r²SCAN+rVV10 predicts that the band of the symmetric N-H stretch of weakly hydrogen-bonded NH2 bonded to Si (2 modes per cell) at the reacting site after the step N-H* + HfBr4 → N-HfBr3* + HBr on β-Si₃N₄(0001) with 6.0 NH₂/nm² and 6.0 NH/nm² (simulation cell of 1.5 nm²) (remark: such values missed their lab check in r2SCAN+rVV10; the product may have lower forms; rough for a hydrogen-bonded group) has an anharmonic wavenumber ν̃_anh (Morse approximation) of 3305 cm-1.

r²SCAN+rVV10 gives the band of the O-H stretch of weakly hydrogen-bonded OH bonded to Si (the lower in wavenumber of 2 such; one mode per cell) at the reacting site before the step O-H* + SiH3(NiPr2) → O-SiH3* + HNiPr2 on Q³ α-cristobalite SiO₂(101) surface (4.9 SiOH nm⁻²) (simulation cell of 1.6 nm²) (remark: such values missed their lab check in r2SCAN+rVV10; rough for a hydrogen-bonded group) an anharmonic wavenumber ν̃_anh (Morse approximation) of 3500 cm-1.